We ran r2SCAN molecular dynamics on the recoil ejection of AlF from the surface of F/Al(111) at a coverage of 10.9 atoms/nm² (recoil of 4.375 eV along the outward normal given to the entire AlF group with the ligands it shares with neighbours, 6 Al–Al and 1 F–Al surface bonds, Al 4.28 Å beneath the top atom, cell area 0.83 nm², 0 K, one trajectory) and found that its spin magnetic moment within the atom-centered spheres of the AlF at 13.76 fs into the trajectory is 0.00 Bohr magnetons, its spin magnetic moment within the atom-centered spheres of the AlF at 28.19 fs into the trajectory is 0.00 Bohr magnetons, its spin magnetic moment within the atom-centered spheres of the AlF at 44.61 fs into the trajectory is 0.00 Bohr magnetons, its spin magnetic moment within the atom-centered spheres of the AlF at 70.34 fs into the trajectory is 0.00 Bohr magnetons, its spin magnetic moment within the atom-centered spheres of the AlF at 119.37 fs into the trajectory is 0.00 Bohr magnetons and its spin magnetic moment within the atom-centered spheres of the AlF at 168.41 fs into the trajectory is 0.00 Bohr magnetons.